Computed values

PH2 adsorbed on Si-terminated CoSi2(111) | optB88-vdW//rev-vdW-DF2 (remark: the same calculation in rev-vdW-DF2 missed its lab check) | formation energy relative to PH₃(g) and H₂(g): -0.96 eV
IrO on O/Ir(111) at an O precoverage of 7.8 atoms/nm², surface cell area 1.03 nm² | rev-vdW-DF2 (remark: this method missed its lab check on clean surfaces) | ΔE_f (vs. Ir(s), H₂O(g), H₂(g)): 2.50 eV | ΔΔE_ads vs. clean surface (positive = weaker binding): 1.23 eV
CH₃C(CH)CHC(CH₂)CH₂/Ru(10-15) adsorption system | r2SCAN+rVV10//rev-vdW-DF2 (remark: the same calculation in rev-vdW-DF2 missed its lab check) | formation energy relative to CH₄(g) and H₂(g): 5.03 eV
F on O's site in amorphous In-Ga-Zn oxide (In:Ga:Zn = 3:1:2), mean over sites, Fermi level at the conduction band minimum, against ½F2 and ½O2 | DFT-r2SCAN (remark: a learned potential made the glass; not checked against measurements; some sites trap no further electrons; some of its traps are shallow in r2SCAN, and may ionise in a larger cell) | E_f (q = -1): 0.78 eV